When the reaction Al(C2H5)3* → Al(C2H5)2* + C2H5* on Al-terminated RuAl(100) precovered with 2.5 (EtCp) per nm² (periodic surface cell of 1.61 square nanometres) is calculated with rev-vdW-DF2 (remark: this method missed its lab check on clean surfaces' barriers; the barrier may be far too high, as the path may not begin at the reactant's lowest pose; the layer rearranges into a higher form than its reference, and a lower one may exist; the search may have missed a lower arrangement of the layer; no saddle, and the path may rise further), the energy of the proposed path's top above the adsorbed reactant is 0.99 eV.
When H2* splitting into 2 H* on Rh(111) precovered with 2.5 MeCp per nm² (periodic surface cell of 1.57 square nanometres) is calculated with rev-vdW-DF2 (remark: this method missed its lab check on clean surfaces' barriers; an adsorbed state may be short-lived; only a state on top of the layer, and a chemisorbed one may have been missed; it may split as it lands; no saddle, as the path falls straight to the products), the energy of the proposed path's top above the adsorbed reactant is 0.04 eV.
We ran RPBE//rev-vdW-DF2 on the surface reaction RuF5* → RuF4* + F* on CsCl-type RuSi (110), Ru/Si-terminated, carrying 14.4 Si per nm² beforehand (periodic surface cell of 0.97 square nanometres) (remark: an adsorbed state may be short-lived; it may split as it lands; no saddle was found on the path; further bonds break past the saddle) and found that its energy of the proposed path's top above the adsorbed reactant is 0.00 eV.
We ran optB88-vdW//rev-vdW-DF2 on the reaction Ni(acac)2* → Ni(acac)* + acac* on Ni/Si-terminated NiSi(111) precovered with 3.9 I per nm² (1.54 nm² cell, acac: acetylacetonate) (remark: the same calculation in rev-vdW-DF2 missed its lab check on clean surfaces' barriers; no saddle, and the path may rise further; DFT didn't follow the whole path) and found that its energy of the proposed path's top above the adsorbed reactant is 0.25 eV and its energy of the proposed path's top relative to the gas-phase reactant is -1.96 eV.
We ran optB88-vdW//rev-vdW-DF2 on the elementary step *Al(CH3CH(CH2)CH3)3Cl → *Al(CH3CH(CH2)CH3)3 + *Cl over the Al-terminated NiAl (100) facet (remark: the same calculation in rev-vdW-DF2 missed its lab check; no saddle was found on the path) and found that its energy of the proposed path's top above the adsorbed reactant is 0.51 eV.
We ran r2SCAN+rVV10//rev-vdW-DF2 on the reaction Ni(CH2CHCH2)(Cp)* → Ni(CH2CHCH2)* + (Cp)* on Ni-terminated δ-Ni2Si(100) (axes b < a < c) precovered with 5.7 CH3 per nm² (periodic surface cell of 1.05 square nanometres) (remark: the same calculation in rev-vdW-DF2 missed its lab check on clean surfaces' barriers; the layer rearranges into a higher form than its reference, and a lower one may exist; no saddle, and the path may rise further) and found that its energy of the proposed path's top above the adsorbed reactant is 0.87 eV.
When the reaction AlCl3* → AlCl2* + Cl* on Al-terminated γ-TiAl(110) precovered with 3.7 CH3CH(CH3)O per nm² (periodic surface cell of 1.37 square nanometres) is calculated with r2SCAN+rVV10//rev-vdW-DF2 (remark: the same calculation in rev-vdW-DF2 missed its lab check on clean surfaces' barriers; the layer rearranges into a higher form than its reference, and a lower one may exist; an adsorbed state may be short-lived; the search may have missed a lower arrangement of the layer; no saddle, as the path falls straight to the products; the slab's lower magnetic state isn't used), the energy of the proposed path's top above the adsorbed reactant is 0.08 eV.
When the reaction Al(acac)I2* → Al(acac)I* + I* on Al-terminated Ni2Al3(10-11) (acac: acetylacetonate) is calculated with r2SCAN+rVV10//rev-vdW-DF2 (remark: the same calculation in rev-vdW-DF2 missed its lab check; no saddle, as the path falls straight to the products), the energy of the proposed path's top above the adsorbed reactant is 0.04 eV and the energy of the proposed path's top relative to the gas-phase reactant is -3.06 eV.
When SiH4* dissociation to SiH3* + H* on Si/Ru(10-15) with 5.9 Si atoms/nm² (periodic surface cell of 1.35 square nanometres) is calculated with RPBE//rev-vdW-DF2 (remark: it may split as it lands; no saddle was found on the path), the energy of the proposed path's top above the adsorbed reactant is 0.00 eV.
We ran optB88-vdW//rev-vdW-DF2 on the reaction WCl6* → WCl5* + Cl* on Si-terminated tetragonal WSi2(112) precovered with 7.2 H per nm² (1.24 nm² cell) (remark: the same calculation in rev-vdW-DF2 missed its lab check on clean surfaces' barriers; the layer rearranges into a higher form than its reference, and a lower one may exist; a ligand has nearly left the adsorbed molecule; no saddle, and the path may rise further) and found that its energy of the proposed path's top above the adsorbed reactant is 0.21 eV.
When the decomposition of chemisorbed or physisorbed SiI4 to surface-bound SiI3 and I on Si/Ti-terminated Ti5Si3(0001) is calculated with r2SCAN+rVV10//rev-vdW-DF2 (remark: the same calculation in rev-vdW-DF2 missed its lab check; run without spin, with rev-vdW-DF2's change with spin added; the program warned about an electronic state; an earlier saddle may be higher; it probably has a faster way to split; no saddle, and the path may rise further), the energy of the proposed path's top above the adsorbed reactant is 0.01 eV and the energy of the proposed path's top relative to the gas-phase reactant is -2.17 eV.
We ran r2SCAN+rVV10//rev-vdW-DF2 on the reaction Al(CH3CH(CH2)CH3)2(Cp)* → Al(CH3CH(CH2)CH3)2* + (Cp)* on Al/Rh-terminated RhAl(110) (remark: the same calculation in rev-vdW-DF2 missed its lab check; an adsorbate's ring lies on the surface, and has nearly left its metal; no saddle was found on the path) and found that its energy of the proposed path's top above the adsorbed reactant is 0.00 eV.
We ran r2SCAN+rVV10//rev-vdW-DF2 on the surface reaction BHF2_ads → BF2_ads + H_ads on single-crystal Pt(111) (remark: the same calculation in rev-vdW-DF2 missed its lab check; no saddle was found on the path; the top lies below the separated reactants or products) and found that its energy of the proposed path's top above the adsorbed reactant is -0.07 eV and its energy of the proposed path's top relative to the gas-phase reactant is -0.22 eV.
When the splitting of surface-bound HfNBr3 into surface-bound HfBr3 and one nitrogen adatom on the hafnium/nitrogen-terminated (100) face of HfN is calculated with RPBE//rev-vdW-DF2 (remark: no saddle, and the path may rise further), the energy of the proposed path's top above the adsorbed reactant is 2.97 eV.
We ran RPBE//rev-vdW-DF2 on SiHI2(ads) → SiHI(ads) + I(ads) on TiSi(210) (Si termination, b < c < a setting) (remark: a bond is so stretched that an adsorbate may be little more than its pieces; no saddle, as the path falls straight to the products) and found that its energy of the proposed path's top above the adsorbed reactant is 0.07 eV.
When the reaction Al(N(CH3)2)(Cp)* → Al(Cp)* + N(CH3)2* on Al/Cu-terminated η2-CuAl(001) (axes b < c < a) is calculated with RPBE//rev-vdW-DF2 (remark: no saddle was found on the path), the energy of the proposed path's top above the adsorbed reactant is 0.53 eV.
We ran rev-vdW-DF2 on the reaction Ti(C2H5)CpCl2* → TiCpCl2* + C2H5* on Al-terminated Al3Ti(110) (remark: this method missed its lab check; a bond is so stretched that an adsorbate may be little more than its pieces; no saddle was found on the path) and found that its energy of the proposed path's top above the adsorbed reactant is 0.41 eV.
We ran r2SCAN+rVV10//rev-vdW-DF2 on the reaction SiIOCH(CH3)2* → SiOCH(CH3)2* + I* on Si-terminated C49-TiSi2(021) (axes a < c < b) (remark: the same calculation in rev-vdW-DF2 missed its lab check; the surface itself rearranges; no saddle, as the path falls straight to the products) and found that its energy of the proposed path's top above the adsorbed reactant is 0.07 eV.
When the reaction Sc(acac)3* → Sc(acac)2* + acac* on Al/Sc-terminated Al3Sc(111) precovered with 2.5 CH3CH(CH2)CH3 per nm² (2.03 nm² cell, acac: acetylacetonate) is calculated with r2SCAN+rVV10//rev-vdW-DF2 (remark: the same calculation in rev-vdW-DF2 missed its lab check on clean surfaces' barriers; the layer rearranges into a higher form than its reference, and a lower one may exist; no saddle, and the path may rise further), the energy of the proposed path's top above the adsorbed reactant is 2.15 eV and the energy of the proposed path's top relative to the gas-phase reactant is -0.41 eV.